{"formula": "OH/H-terminated Ge(100)-(2×1) (one of each per dimer, all OH on the same side of the dimer row)", "case": "band of the bend of GeH bonded to three Ge (6 modes per cell) at the reacting site after the step O-H* + HfCl4 → O-HfCl3* + HCl, computational cell 1.3 nm² in area", "xc": "r2SCAN+rVV10", "remark": "not checked against measurements; this method's intensities are noisy on Si and Ge, and weak ones by twofold or more; the product may have lower forms", "infrared intensity per cell for polarization perpendicular to the surface [km/mol]": 1.5}